Calculated properties

According to r2SCAN meta-GGA, V2AlC MAX phase has a lowest optical phonon at the zone centre (negative if imaginary) of 111.6 cm⁻¹.
According to HSE06 hybrid DFT, delafossite LaCuO2 (+2.4% biaxial strain in the (0001) plane, other dimensions held) has a mean distance to the nearest neighbour of 1.987 Å, a shortest distance from La to its first shell of neighbours of 2.486 Å and a longest distance from La to its first shell of neighbours of 2.486 Å.
According to SevenNet-0+D3(BJ) (machine-learned potential), SrMg5P4 (space group P-3m1) has an elastic constant C44 of 33.10 GPa, a Poisson's ratio (Hill average) of 0.297, a longitudinal speed of sound in a polycrystal of 6.207 km/s, a transverse speed of sound in a polycrystal of 3.338 km/s and an elastic Debye temperature of 404.9 K.
According to r2SCAN meta-GGA, AuCu2AsTe4 (space group I-42m) (on the lattice of AgCu2AsTe4) has a mean distance to the nearest neighbour of 2.596 Å and a mean distance from the Au site to its 4 nearest neighbours of 2.724 Å.
At the WC level, ScHfSnN (space group P6_3mc) shows a theoretical band gap of 0.0 eV.
According to GGA-PBEsol, Zr2N2O (space group I4/mmm) (remark: without LO-TO splitting) has a highest zone-center phonon of 757 cm⁻¹.
At the revTPSS level, hexagonal close-packed Ru shows a density of states within about 0.4 eV of the Fermi level of 0.827 states/eV per atom.
At the rVV10 level, N2S3O2 (space group C2/c) (at 4 GPa) shows a volume of 14 Å³ per atom.